Calculated properties

r2SCAN predicts that a (010)-oriented surface of CrB-type GeY (remark: on (010), next to Y) has a barrier to splitting adsorbed H2 in r2SCAN of 0.46 eV, a barrier to splitting gaseous H2 in r2SCAN of 0.3 eV, an energy of H2's fragments side by side in r2SCAN of -0.73 eV and a transition-state energy for splitting H2 in r2SCAN of 0.30 eV. r2SCAN predicts that a (110)-oriented surface of LiRhSnZn in F-43m (remark: on (110), next to Rh) has a barrier to splitting adsorbed H2 in r2SCAN of 0.02 eV, a transition-state energy for splitting H2 in r2SCAN of -0.19 eV and an energy of H2's fragments side by side in r2SCAN of -0.42 eV. r2SCAN predicts that a (10-14)-oriented surface of Nb2O12Sr7 in R-3 (remark: on (10−14), nearest to O and Sr) has a barrier to splitting adsorbed H2 in r2SCAN of 0.03 eV and a transition-state energy for splitting H2 in r2SCAN of -0.16 eV. r2SCAN predicts that the (100) surface of MoRe16OsAs42 in Cm (remark: on the second side of (100), next to Mo) has a barrier to splitting adsorbed H2 in r2SCAN of 0.13 eV, a transition-state energy for splitting H2 in r2SCAN of -0.45 eV and an energy of H2's fragments side by side in r2SCAN of -0.48 eV.